First-principles data

Formula; System; Functional; Remark; Result
Si(111), with one H on each top Si atom; reaction Si-H* + MgCp2 → Si-Mg(C5H5)* + CpH (ligand exchange on a hydrogen-ended surface), 1.15 nm² cell; r²SCAN+rVV10; not checked against measurements; "ΔE_ads of the pre-reaction complex (negative when bound) -0.37 eV; final-state energy with the by-product desorbed, referenced to the isolated reactants 0.69 eV; reaction energy from isolated reactants to adsorbed products (before desorption) 0.32 eV; desorption energy E_des of the gaseous product 0.37 eV"
hydroxylated α-cristobalite SiO2(101) with 4.9 single silanols per nm²; "reaction O-Hf(OMe)3* + H2S → O-Hf(OMe)2(SH)* + MeOH (co-reactant's ligand exchange; following O-H* + Hf(OMe)4 → O-Hf(OMe)3* + MeOH; the grafted Hf is bonded to one O and one OH of the surface), slab model with a 1.63 nm² lateral cell"; RPBE//r²SCAN+rVV10; not checked against measurements; "adsorption energy of the reactant before it reacts (negative values mean binding) 0.16 eV; energy change on going from the separated reactants to the separated products 0.20 eV; reaction energy from separated reactants to adsorbed products, before desorption -0.03 eV; E_des of the gaseous product 0.23 eV"